Simulation summary

hybrid DFT (HSE06) predicts that Y_Zr in c-trizirconium tetranitride (1 of 12 replaced) (remark: doubtful: it includes the strain energy of another functional's geometry) has a substitutional energy of 2.00 eV.
hybrid DFT (HSE06) predicts that the (001) surface plane of strontium selenate (space group #88) (film 6.1 angstroms in thickness) has a computed E_g^dir of 5.829 eV.